First-principles data

PBEsol gives phospham (PN2H) in P2_12_12_1 a net moment of 0.00 μB/atom.

r2SCAN gives Ag2RuAsO6 in P1 a net moment of 0.00 μB/atom.

r2SCAN+rVV10 predicts that MnNiSi in P-62m (remark: the magnetic order is undecided) has a net moment of 1.09 μB/atom. As measured, MnNiSi (Pnma) has a saturation moment per atom of 0.773 μB (300 K, at 20 kOe).

r2SCAN predicts that LaGaAl in I4_1md has a net moment of 0.00 μB/atom.

r2SCAN predicts that NaBrF6 in R-3 has a net moment of 0.00 μB/atom.

r2SCAN+rVV10 gives Li2CaC in Fm-3m a net moment of 0.00 μB/atom.

HSEsol gives LiBaYP2 in I-4m2 a net moment of 0.00 μB/atom.

r2SCAN gives Ac7Pt4As6 in R-3m a net moment of 0.00 μB/atom.

r2SCAN+D4 gives PSI3 in Pnma a net moment of 0.00 μB/atom.

r2SCAN predicts that Cs2CdI2Cl2 in I4/mmm has a net moment of 0.00 μB/atom.

r2SCAN+rVV10 predicts that Li2Mn2OS2 in I4/mmm has a net moment of 0.00 μB/atom.

HSE06 predicts that Rb2OsO4 in P-62m has a net moment of 0.00 μB/atom.

r2SCANh gives NaLiO in I4/mmm a net moment of 0.00 μB/atom.

r2SCAN+U predicts that Rb2Co2O5 in Cmce has a net moment of 0.00 μB/atom.

r2SCAN+rVV10 predicts that ordered Hf0.5Zr0.5Br2 in Pmn2_1 has a net moment of 0.00 μB/atom.

PBE gives BaPbV2O6 in Fm-3m a net moment of 0.00 μB/atom.

HSE06 predicts that Sc3AlO6 in Pna2_1 has a net moment of 0.00 μB/atom.

r2SCAN+U predicts that strontium iron tungstate (Sr2FeWO6) in C2/m has a net moment of 0.00 μB/atom.

r2SCAN+rVV10 predicts that HgFe2Se4 in I-4 has a net moment of 0.00 μB/atom.

r2SCAN gives NaNiFeO3 in P3m1 (remark: the magnetic order is undecided) a net moment of 0.00 μB/atom.

r2SCAN predicts that divanadium hydride (V2H) in P4_2/m has a net moment of 0.00 μB/atom.

PBE predicts that zinc metaborate (ZnB2O4) in P2_12_12 has a net moment of 0.00 μB/atom.

r2SCAN gives MgOsSi in Pnma a net moment of 0.00 μB/atom.

r2SCAN+rVV10 predicts that LiSnTeI in P4/nmm has a net moment of 0.00 μB/atom.

PBE0 gives KSc(SO4)2 in Cm a net moment of 0.00 μB/atom.

HSE06 predicts that MnRuO3 in R-3 has a net moment of 0.60 μB/atom.

PBE predicts that Ta3Ir5 in Cmmm has a net moment of 0.00 μB/atom.

r2SCAN+rVV10 predicts that Ba3CrSbO3 in P6_3/m has a net moment of 0.00 μB/atom.

r2SCAN gives lead tetrafluoride (PbF4) in I4_1/amd a net moment of 0.00 μB/atom.

r2SCAN+rVV10 predicts that Na4P2S7 in Cm has a net moment of 0.00 μB/atom.

r2SCAN predicts that Cu3NbTe2Se2 in Cmm2 has a net moment of 0.00 μB/atom.

r2SCAN gives lithium tetrafluoroaluminate (LiAlF4) in Pnc2 a net moment of 0.00 μB/atom.